{"compound": "Au₂ZnO₄", "space_group": "I4₁/amd, no. 141", "method": "r2SCAN + spin-orbit coupling", "VB spin splitting [meV]": 0.00, "valence-band spin-splitting strength αv [eV Å]": 0.00, "conduction-band spin splitting [meV]": 0.00, "CB spin-splitting coefficient α [eV Å]": 0.00}
{"compound": "silicon disulfide", "space_group": "P2₁/c, no. 14", "method": "r2SCAN + spin-orbit coupling", "VB spin splitting [meV]": 0.00, "valence-band spin-splitting strength αv [eV Å]": 0.00, "conduction-band spin splitting [meV]": 0.00, "CB spin-splitting coefficient α [eV Å]": 0.00}
{"compound": "Rb2TeSe2", "space_group": "Imm2", "method": "r2SCAN + spin-orbit coupling", "VB spin splitting [meV]": 1, "conduction-band spin splitting [meV]": 4}
{"compound": "K2ZnSn", "space_group": "Cmcm", "method": "r2SCAN + spin-orbit coupling", "VB spin splitting [meV]": 0.00, "valence-band spin-splitting strength αv [eV Å]": 0.00, "conduction-band spin splitting [meV]": 0.00, "CB spin-splitting coefficient α [eV Å]": 0.00}
{"compound": "Cu2Al2SeS3", "space_group": "C2", "method": "r2SCAN + spin-orbit coupling", "VB spin splitting [meV]": 0.00, "conduction-band spin splitting [meV]": 0.00}
{"compound": "Au₂KRb₃As₂", "space_group": "Pm, no. 6", "method": "r2SCAN + spin-orbit coupling", "VB spin splitting [meV]": 0.00, "conduction-band spin splitting [meV]": 0.00, "CB spin-splitting coefficient α [eV Å]": 0.21}
{"compound": "β-bismuth tantalate", "method": "r2SCAN + spin-orbit coupling", "VB spin splitting [meV]": 0.00, "valence-band spin-splitting strength αv [eV Å]": 0.00, "conduction-band spin splitting [meV]": 0.00, "CB spin-splitting coefficient α [eV Å]": 0.00}
{"compound": "SrCeN2", "space_group": "R-3m", "method": "r2SCAN + spin-orbit coupling", "VB spin splitting [meV]": 0.00, "valence-band spin-splitting strength αv [eV Å]": 0.00, "conduction-band spin splitting [meV]": 0.00, "CB spin-splitting coefficient α [eV Å]": 0.00}
{"compound": "NaPTeO5", "space_group": "P-1", "method": "r2SCAN + spin-orbit coupling", "VB spin splitting [meV]": 0.00, "valence-band spin-splitting strength αv [eV Å]": 0.00, "conduction-band spin splitting [meV]": 0.00, "CB spin-splitting coefficient α [eV Å]": 0.00}
{"compound": "C₁₄H₆AgN₇O₃", "space_group": "Cm, no. 8", "method": "r2SCAN + spin-orbit coupling", "VB spin splitting [meV]": 12, "conduction-band spin splitting [meV]": 2}
{"compound": "Li4AlAsO6", "space_group": "C2", "method": "r2SCAN + spin-orbit coupling", "VB spin splitting [meV]": 0.00, "conduction-band spin splitting [meV]": 0.00}
{"compound": "C₂H₇N₇", "space_group": "Pnma, no. 62", "method": "r2SCAN + spin-orbit coupling", "VB spin splitting [meV]": 0.00, "valence-band spin-splitting strength αv [eV Å]": 0.00, "conduction-band spin splitting [meV]": 0.00, "CB spin-splitting coefficient α [eV Å]": 0.00}
{"compound": "HfK₂SeS₂", "space_group": "Cmcm, no. 63", "method": "r2SCAN + spin-orbit coupling", "VB spin splitting [meV]": 0.00, "valence-band spin-splitting strength αv [eV Å]": 0.00, "conduction-band spin splitting [meV]": 0.00, "CB spin-splitting coefficient α [eV Å]": 0.00}
{"compound": "Mo₄ThCs₄O₁₆", "space_group": "P2/c, no. 13", "method": "r2SCAN + spin-orbit coupling", "VB spin splitting [meV]": 0.00, "valence-band spin-splitting strength αv [eV Å]": 0.00, "conduction-band spin splitting [meV]": 0.00, "CB spin-splitting coefficient α [eV Å]": 0.00}
{"compound": "C₃₄H₂₆F₂N₁₀O₄Pd", "space_group": "P-1, no. 2", "method": "r2SCAN + spin-orbit coupling", "VB spin splitting [meV]": 0.00, "valence-band spin-splitting strength αv [eV Å]": 0.00, "conduction-band spin splitting [meV]": 0.00, "CB spin-splitting coefficient α [eV Å]": 0.00}
{"compound": "CdLiSBr", "space_group": "P3m1, no. 156", "method": "r2SCAN + spin-orbit coupling", "VB spin splitting [meV]": 0.00, "conduction-band spin splitting [meV]": 0.00}